We ran r2SCAN on BaNiS2 (P4/nmm) and found that its formation energy from the elements is -1.4 eV per atom.
When BeGa3SbTe4 (P1) is calculated with r2SCAN, the formation energy from the elements is -0.4 eV per atom.